DFT results

With DFT (LDA), we obtain for the (010) facet of BaSrCuO3 (#44) (4.0 Å thick) (remark: doubtful: it includes the strain energy of another functional's geometry) a specific surface energy of 1.1 J/m2.
Measurements on GaP (F-43m) find a surface energy of 1.5 J/m² (single crystal, (110) face, indentation bend fracture). Calculations on the (10-10) facet of wurtzite gallium phosphide (13.3 Å thick) with DFT-PBE (remark: doubtful: it includes the strain energy of another functional's geometry) yield a specific surface energy of 0.6 J/m2.
Calculations on the (100) facet of GeSiO4 (#65) (12.3 Å thick) with MACE-MPA-0 (machine-learned potential) yield a specific surface energy of 1.1 J/m2.
As measured, SiO2 (phase not stated) has a mean surface energy of 0.307 J/m² (silica). Calculations on the (110) facet of silica (#20) (4.4 Å thick) with DFT-r2SCAN yield a specific surface energy of 0.7 J/m2.
With SevenNet-0 (machine-learned potential), we obtain for the (110) facet of B2 CoFe (10.0 Å thick) a specific surface energy of 2.0 J/m2.
Calculations on the (11-20) facet of TiNiSi4 (#166) (3.6 Å thick) with DFT-PBEsol yield a specific surface energy of 1.6 J/m2.
Calculations on the (010) facet of TiNbB2 (#38) (9.9 Å thick) with DFT (LDA) (remark: doubtful: it includes the strain energy of another functional's geometry) yield a specific surface energy of 4.0 J/m2.
Calculations on the (11-20) facet of InAlPSb (#160) (10.8 Å thick) with DFT-PBE yield a specific surface energy of 0.5 J/m2.
With DFT-PBE, we obtain for the (100) facet of ZrTiSi2 (#31) (3.7 Å thick) (remark: doubtful: it includes the strain energy of another functional's geometry) a specific surface energy of 2.0 J/m2.
When Fe (Im-3m) is measured, the mean surface energy is 2.1 J/m² (generally measured just below the melting point). Calculations on the (11-20) surface of hcp Fe (P63/mmc) (7.3 Å film) with EAM (force field) yield a specific surface energy of 1.7 J/m2.
With PET-MAD-S 1.6 (machine-learned potential), we obtain for the (110) surface of HfTiC2 (P4/mmm) (6.7 Å film) a specific surface energy of 1.9 J/m2.
With MACE-MPA-0 (machine-learned potential), we obtain for the (101) facet of silver(II) oxide (#131) (11.1 Å thick) a specific surface energy of 0.4 J/m2.